La2O2Te (I4/mmm)
functional: HSE06
cell length a: 4.118 Å
unit cell dimension c: 13.147 Å
experiment: a = 4.12, c = 13.1 Å (tetragonal)

SnMnPd2 (Fm-3m)
functional: r²SCAN+rVV10
cell length a: 6.362 Å
experiment: a = 6.38 Å (L21, 298 K)

fluorite CdF2 (Fm-3m)
functional: HSE06+D3
cell length a: 5.378 Å
experiment: a = 5.41 Å (CaF2 type)

SnCoCu2S4 (I-42m)
functional: RPBE
cell length a: 5.487 Å
unit cell dimension c: 10.901 Å
experiment: a = 5.402, c = 10.805 Å (stannite, 300 K)